Simulation summary

| formula | system | theory | remark | core-electron binding energy shift ΔCEBE of Ga 2p from the Ga mean in the defect-free film [eV] |
|---|---|---|---|---|
| amorphous InGaZnO4 of low density (4.75 g/cm³) | Ga atom (with a share of the trapped electrons; neighbours O at 1.94, 1.97 and 1.98 Å; nearest metal Zn at 2.55 Å; 1.5 Å from the defect) at an O vacancy (charge 0; the missing O was bonded to 1 Ga and 2 Zn; nearest metals Ga at 1.5 Å, Zn at 1.7 Å, Zn at 2.8 Å, In at 3.1 Å and Ga at 3.6 Å) | HSE06 ΔSCF on r2SCAN geometries | not checked against measurements; a learned potential made the glass | -0.14 |